[r²SCAN] Ru segregant at the N-terminated Rh(111)/TiN(111) coincidence interface, 1 solute per 1.00 nm², 16:13 surface unit cell match, twist angle 13.9°, TiN strain -0.4% and -0.4% (remark: not checked against measurements; an idealized interface, with no sites tried inside the TiN): min E_seg vs. substitutional solute in bulk Rh (E_seg < 0: segregation favored) = -0.12 eV